Formula & Symmetry & System & observed & Theory & Result \\
\hline
perovskite CdHfO$_3$ & - & - & - & DFT-r2SCAN & magnetization M 0.00 μ_B/atom \\
brownmillerite-type Sr$_2$In$_2$O$_5$ & - & - & - & DFT-r2SCAN & ion-clamped dielectric constant (r²SCAN) 3.86 \\
CrTi2O5 & P-1 & - & - & r2SCAN+U & maximum local magnetic moment 2.44 μB; magnetization 0.00 T; magnetic energy difference ΔE = E$_{other}$ − E$_{FM}$ (lowest-energy other order) -12 meV per magnetic atom \\
Ti$_2$CS & P6$_3$/mmc & - & density 4.62 g/cm³ (theoretical density from lattice parameters) & DFT-r2SCAN & crystallographic density D$_x$ 4.66 g/cc; ΔE vs. competing phases -55 meV atom⁻¹; cohesive energy (E$_{coh}$) 6.41 eV atom⁻¹; density of states at the Fermi level 0.24 per eV per atom \\
Ti3Pd2 & I4/mmm & - & - & DFT-r2SCAN & magnetization M 0.00 μ_B/atom \\
YCuSn2 & P21/m & - & - & DFT-r2SCAN & E$_f$ -0.42 eV atom⁻¹ \\
Ga4GeS4 & Pa-3 & - & - & DFT-r2SCAN & B$_0$ 44 GPa \\
FeCo$_{10}$B$_3$ & Cmc2$_1$ & - & - & DFT-r2SCAN & cell volume per atom 9.6 Å3/atom \\
Th$_4$NSe$_3$ & Cmmm & - & - & DFT-r2SCAN & B$_0$ 105 GPa \\
CoPS & Pbca & - & CoPS (pyrite-type derivative, tetragonal): band gap 0.4 eV (298 K) & DD-r2SCANH & theoretical VBM–CBM gap 1.57 eV \\
Y4GaS2 & Cmcm & - & - & DFT-r2SCAN & B$_0$ 78 GPa \\
Th$_4$BS$_3$ & Cmmm & - & - & the RPA on the volume (on r2SCAN's orbitals) & volume in the random-phase approximation 23.04 Å3/atom \\
YCu$_4$Al & Cmmm & - & - & DFT-r2SCAN & E$_f$ -0.33 eV atom⁻¹ \\
Y3GaO & Cmcm & - & - & DFT-r2SCAN & crystallographic density D$_x$ 5.55 g/cc; ΔE vs. competing phases 36 meV atom⁻¹; cohesive energy (E$_{coh}$) 5.19 eV atom⁻¹; density of states at the Fermi level 0.50 per eV per atom \\
Ir$_3$Si & I4/mcm & temperature: 1600 & - & PET-MAD, by classical dynamics & mean linear thermal expansion coefficient from 300 to 1600 K by molecular dynamics with a universal interatomic potential 9.5 ppm/°C \\
Cd2MnTe3 & I-4m2 & - & - & r2SCAN+rVV10 & B$_0$ 42 GPa \\
BaCo5As3 & Cmcm & (112) surface & - & DFT-r2SCAN & surface energy σ 1.18 J m-2 \\
Cs$_2$Ba$_2$O$_3$ & P2$_1$/c & - & - & diffusion Monte Carlo on cohesion (with LDA's fixed nodes) & DMC cohesive energy 3.85 eV atom⁻¹ \\
27R-SiC & - & - & SiC (α, P63mc): band gap 3.0 eV (300 K) & DFT-HSE06 & theoretical VBM–CBM gap 2.92 eV \\
Ba$_3$CrO$_6$ & R-3 & - & - & DFT-r2SCAN & cell volume per atom 17.4 Å3/atom \\
Fe$_3$Co$_4$Ge$_2$(10-10) surface & P-3m1 & - & - & DFT-r2SCAN & vacuum work function 4.48 eV \\
Ag$_2$CdSnTe$_3$S & P1 & - & - & DFT-HSE06 & theoretical VBM–CBM gap 0.90 eV \\
HfV$_3$O$_9$ & Ama2 & - & - & r2SCAN+U & cell volume per atom 18.9 Å3/atom \\
Sr2Zn3Sn6 & Cmcm & - & - & HSEsol & crystallographic density D$_x$ 6.52 g/cc; ΔE vs. competing phases 4 meV atom⁻¹ \\